Computed values

GGA-PBE run on ordered Si0.5Ge0.5 (space group Iba2, No. 45), +2.4% biaxial strain parallel to (001) finished: DOS near EF (about ±0.2 eV) = 0.122 states/eV per atom